Q: What does DFT (r2SCAN) give for Nb segregated at the Σ9 (114)[1-10] symmetric tilt grain boundary in bcc Mo (Mo-site substitution, d = 3.4 Å from the GB plane, GB area per solute 0.84 nm²) (remark: this method missed its lab check)?
A: The segregation energy from a substitutional site in bulk Mo (negative if bound) is 0.11 eV.